DFT results

According to PBE+D3(BJ), a freestanding sheet of PbI2 (-1% equibiaxial in-plane strain) has an ionization potential of 6.33 eV.
According to SCAN, a freestanding sheet of Ga4Se3S (-1% equibiaxial in-plane strain) has an ionization potential of 6.26 eV.
At the HSE06@PBE level, a freestanding sheet of Sb2SSeI2 (-3% equibiaxial in-plane strain) (remark: doubtful: the step to a band edge, which was taken from another method's bands, may not hold here) shows an ionization potential of 6.44 eV.
At the PBE level, a freestanding sheet of SnS (uniaxial Δa/a0 = +3.2%, with a the shortest lattice vector) (remark: doubtful: the k-points may have missed a band edge, or a crossing of bands) shows an ionization potential of 4.39 eV.
According to PBE, a freestanding sheet of HfZrSe4 has an ionization potential of 5.46 eV.
According to r2SCAN, a freestanding sheet of WMo3S8 (uniaxial Δa/a0 = +1.5%, with a the shortest lattice vector) has an ionization potential of 6.00 eV.
At the PBEsol level, a freestanding sheet of Y2Se2Te shows an ionization potential of 5.83 eV.
According to HSE06@PBE, a sheet of ZrSnS4 (+3% uniaxial strain in its plane, at right angles to a shortest lattice vector, other dimensions held) has an ionization potential of 7.13 eV.